O vacancy near the interface of SiO2 on the ±c polar faces of 4H-SiC, 2.6 Å into the a-SiO2 from interface 1, (0001) Si face of 4H-SiC in contact with SiO2, bonded to 2 Si / HSE (remark: one site in one model; not converged with the cell's size; this method missed its lab check) / ε(+2/0) − E_VBM, 4H-SiC 0.64 eV / +2/0 transition level below the CBM of 4H-SiC 2.50 eV / trap energy ET − EV for the +2/0 transition, with respect to the a-SiO2 valence band 2.92 eV / (+2/0) charge transition level below the CBM of amorphous SiO2 4.55 eV